DFT results

Compound & Space group & Case & Functional & Result \\
\hline
wurtzite ZnO & P63mc & electrons & HSE06 with spin–orbit coupling & thermopower at 300 K for a doping level of 1e+18 cm⁻³ -316 μV/K; thermopower at 300 K for a doping level of 1e+19 cm⁻³ -138 μV/K; thermopower at 300 K for a doping level of 1e+20 cm⁻³ -37 μV/K \\
YScTeO6 & P-31c & - & DFT (r2SCAN) & strongest IR peak position 418 cm⁻¹; intensity of the strongest IR band 1624 km/mol; sum of IR intensities 7798 km/mol; highest polar LO phonon frequency 745 cm⁻¹ \\